{"formula": "C12H36Cl3CrO6S6", "sg": "R-3", "xc": "r2SCAN+rVV10", "average Bader charge of Cr [e]": 1.92, "average Bader charge of H [e]": 0.11, "average Bader charge of C [e]": -0.23, "average Bader charge of O [e]": -1.29, "average Bader charge of S [e]": 1.20, "average Bader charge of Cl [e]": -0.81}
{"formula": "TmZrSb", "sg": "I4/mmm", "xc": "r2SCAN meta-GGA", "average Bader charge of Tm [e]": 1.41, "average Bader charge of Zr [e]": 0.56, "average Bader charge of Sb [e]": -1.98}
{"formula": "Ba3Ta4O12", "sg": "Im-3m", "xc": "r2SCAN meta-GGA", "average Bader charge of Ba [e]": 1.57, "average Bader charge of Ta [e]": 2.81, "average Bader charge of O [e]": -1.33}
{"formula": "BaZr3O4F6", "sg": "Fm-3m", "xc": "r2SCAN meta-GGA", "average Bader charge of Ba [e]": 1.69, "average Bader charge of Zr [e]": 2.77, "average Bader charge of O [e]": -1.31, "average Bader charge of F [e]": -0.79}